Simulation summary

* breakup of the free Ir(CO)3(NO)⁻ ion into separated Ir(CO)3 and NO⁻ fragments: ωB97M-V//ωB97X-D3(BJ) (remark: not checked against measurements) reaction energy for dissociation at 0 K 3.08 eV
* gas-phase reaction IrF6 → IrF5 + F: a collision-limit estimate on r2SCAN-D4//PBE0-D3(BJ) (remark: not checked against measurements) maximum possible log10 k∞ at 200 °C, k∞ in s⁻¹ -21.1, maximum possible log10 k∞ at 300 °C, k∞ in s⁻¹ -14.1, maximum possible log10 k∞ at 400 °C, k∞ in s⁻¹ -9.3
* CH3F* -> CH3* + F* on γ-TiAl(110) with Al termination: optB88-vdW//rev-vdW-DF2 (remark: the same calculation in rev-vdW-DF2 missed its lab check; the program warned about an electronic state) transition-state energy relative to the adsorbed reactant 0.50 eV, transition-state energy referenced to the vapor-phase reactant 0.19 eV
* Ga-Zn-O in the amorphous phase (Ga:Zn at. ratio 1:5), Zn atom (neighbours O at 1.95, 1.96, 1.98 and 2.00 Å; nearest metal Zn at 2.75 Å; 4.33 Å from the defect) at an O vacancy (charge +1; the missing O was bonded to 1 Ga and 3 Zn; nearest metals Ga at 1.7 Å, Zn at 1.8 Å, Zn at 2.8 Å, Zn at 2.8 Å and Zn at 3.1 Å): LAK on r2SCAN geometries (remark: not checked against measurements; a learned potential made the glass; the isotropic part lacks core polarization; this form is never the stable one in HSE06) isotropic ⁶⁷Zn hyperfine coupling constant 11.4 MHz, zinc-67 principal hyperfine parameter A of smallest magnitude 10.2 MHz, ⁶⁷Zn hyperfine tensor eigenvalue of second-largest magnitude 10.6 MHz, largest-magnitude principal value of the ⁶⁷Zn hyperfine tensor 13.4 MHz
* amorphous InGaZnO4 with a low mass density of 4.75 g cm⁻³, O atom (of a hydroxyl; neighbours Zn at 1.96 Å (which has 4 O), Zn at 2.02 Å (4 O), In at 2.52 Å (5 O); H at 0.963 Å; 0.96 Å from the defect) at interstitial H (charge +1; as a hydroxyl; nearest metals Zn at 2.6 Å, Zn at 2.6 Å and In at 3.1 Å), broadening width 1 eV, energies corrected to reproduce the experimental peak in ZnO: r2SCAN with a full core hole (remark: such values missed their lab check; a learned potential made the glass) oxygen K-edge XAS onset (0.25 Mb cross-section threshold) 533.51 eV, O K-edge XAS intensity-weighted average energy (IWAE, 528–548 eV) 538.96 eV, oxygen K-shell absorption peak energy Ep (only peak) 535.8 eV
* amorphous-phase In2O3, O atom (of a hydroxyl; neighbours In at 2.25 Å (which has 5 O), In at 2.30 Å (6 O), In at 2.35 Å (6 O); H at 0.996 Å; 1.0 Å from the defect) at interstitial H (charge +1; as a hydroxyl; nearest metals In at 2.6 Å, In at 2.6 Å, In at 2.9 Å, In at 3.0 Å and In at 3.2 Å): r2SCAN with half a core hole (remark: such values missed their lab check; a learned potential made the glass) O K-edge onset energy relative to that of the same atom in the defect-free cell 2.00 eV, O K-edge XANES centroid shift (same atom, with defect minus without) 1.65 eV
* the first transition state in the aqueous cleavage of the Si-Cl bond of SiCl3-Cl by water, 3 further explicit waters, in pure water, associative path; at this point: Si-O forms: ωB97M-V/SMD//B3LYP-D4 Wiberg index of the scissile Si–Cl bond to the leaving group 0.88, intrinsic atomic orbital (IAO) charge on the Si center 1.19 e, IAO atomic charge on the departing Cl atom -0.31 e, Wiberg index of the developing Si···O bond 0.15
* rutile SnO2 in P42/mnm, Ta on Sn's site next to Zn on Sn's site, charge -1, atom: Zn with 6 O at 2.04 to 2.30 Å, part of the defect: PBEsol ΔSCF on r2SCAN geometries (remark: such values missed their lab check, which had only other elements) ΔEB(Zn 2p) relative to Zn_Sn (q = -2) 0.84 eV
* OH-terminated amorphous Al2O3 (7.2 OH nm⁻²), reaction O-H* + Si(nPr)Cl3 → O-Si(nPr)Cl2* + HCl (Si(nPr)Cl3 = trichloro(propyl)silane), A = 1.11 nm², P = 10 Pa: transition-state theory on rev-vdW-DF2//r2SCAN+rVV10 (remark: this method missed its lab check on sticking probabilities; includes a surface proton's move; one patch of a glass that a learned potential made; other bonds change too; the slab has a lower form) log10 of the net turnover frequency in s⁻¹ at 150 °C, neglecting competing reactions 3.7, log10 of the net turnover frequency in s⁻¹ at 250 °C, neglecting competing reactions 2.7, log10 of the net turnover frequency in s⁻¹ at 350 °C, neglecting competing reactions 1.9, log10 of the net turnover frequency in s⁻¹ at 450 °C, neglecting competing reactions 1.4
* SiH3Cl adsorbed on Si(100)-(2×1), with one Cl on each dimer atom, coverage 0.85 per nm², intact: r2SCAN+rVV10 (remark: not checked against measurements) E_slab+ads − E_slab − E_ads,free -0.20 eV
* amorphous mixed oxide of indium, gallium and zinc in the atomic proportions 4:2:3, In atom (with a share of the trapped electrons; neighbours O at 2.08, 2.13, 2.23 and 2.52 Å; nearest metal Ga at 2.69 Å; 1.69 Å from the defect) at an O vacancy (charge 0; the missing O was bonded to 1 In, 1 Ga and 1 Zn; nearest metals Ga at 1.5 Å, In at 1.7 Å, Zn at 2.3 Å, In at 3.2 Å and Zn at 3.4 Å): HSE06 ΔSCF on r2SCAN geometries (remark: not checked against measurements; a learned potential made the glass) In 3d core-level shift (CLS) from the mean In binding energy in the pristine film -0.06 eV
* clean Rh(111), surface Rh atom (bonded to 9 Rh, and to Sn of the adsorbate; level with the adsorbate-free surface's top heavy atom; one of 2 alike) beside intact adsorbed Sn(NMe2)4, coverage 1.01 × 10¹⁴ cm⁻²: r2SCAN+rVV10 (remark: partly dissociated, with a bond stretched by over 18%; at best metastable, as a reacted form is lower) minimum Rh–Rh bond length 2.65 angstrom, maximum Rh–Rh bond length 2.73 angstrom, distance from surface Rh to the bonded Sn atom of the adsorbate 2.71 angstrom
* the reaction BF2* → BF* + F* on Mo(111): r2SCAN+rVV10//rev-vdW-DF2 (remark: not checked against measurements) ΔE_rxn (species adsorbed separately) -0.29 eV
* In-Zn-O in the amorphous phase (In:Zn at. ratio 1:1), In atom (bonded to 5 O and 1 H; to 6 O without the defect; 1.98 Å from the defect) at an O vacancy holding one H (charge +1; as H on metal; the missing O was bonded to 4 In; nearest metals In at 2.1 Å, In at 2.1 Å, In at 2.4 Å, In at 2.5 Å and In at 3.6 Å): r2SCAN (remark: not checked against measurements; a learned potential made the glass; without the cell's charged background, about 0.2 eV higher per unit of positive charge; with the core hole its sign may differ) initial-state chemical shift of the In 1s binding energy from its mean in the defect-free film 0.43 eV, initial-state ΔBE(In 1s) vs. the same atom without the defect 0.41 eV
* OH-covered monoclinic HfO2(-111) (2.3 terminal OH nm⁻², 2.3 bridging OH nm⁻²), band of the antisymmetric deformation of CH3 bonded to Si (6 modes per cell) at the reacting site after the step O-H* + SiMe3(NMe2) → O-SiMe3* + HNMe2, supercell cross-section 1.3 nm²: r2SCAN+rVV10 (remark: such values missed their lab check in r2SCAN+rVV10; the product may have lower forms) harmonic vibrational frequency of the band's lowest mode 1423 cm-1, harmonic wavenumber of the highest mode in the band 1456 cm-1, band position in the harmonic approximation with the electric vector perpendicular to the surface 1452 cm-1, harmonic frequency for in-plane polarization 1433 cm-1
* gaseous WF5(OEt), name: ethoxopentafluorotungsten: r2SCAN-D4//ωB97X-D3(BJ) (remark: not checked against measurements; the ion is at best metastable) adiabatic ionization energy 10.56 eV